Calculated properties

polar o-phase (Pca21) HfO₂ (001) film with 6 layers of metal ions and vacuum on both sides, polar c axis, 1×2 cell, 2 OH⁻ on the P+ face and 2 H⁺ on the P− face, 2 Al_Hf + 1 V_O per 52 Å² cell, Al in the outermost cation layer of the P− face; r2SCAN+rVV10 (remark: this method missed its lab check; the doped film is only metastable with the dopants in the middle); energy change on moving Al from the slab center to the given site (negative if downhill) -1.135 eV per Al
polar o-phase (Pca21) ZrO₂ (001) film with 6 layers of metal ions and vacuum on both sides, polar axis c, 1×2 cell, with 2 × (OH⁻ added on the positive face and H⁺ added on the negative face), doped with 1 Al for Zr and 1 interstitial H per 53 Å² cell, dopants in the outermost cation layer at the polarization's positive face; one-shot HSE06 on r2SCAN+rVV10 orbitals and geometries (remark: the same calculation in r2SCAN+rVV10 missed its lab check); energy change on moving Al from the slab center to the given site (negative if downhill) -1.352 eV per Al